When the gas-phase abstraction Cu(P(CH3)3)(acac) + H → Cu(P(CH2)(CH3)2)(acac) + H2 (acac: acetylacetonate) is calculated with ωB97X-D3(BJ), the Hirshfeld charge on the Cu in the first product is 0.46 e, the H-H distance (new bond in the second product) is 0.76 Å and the H-H Mayer bond order (new bond in the second product) is 1.00.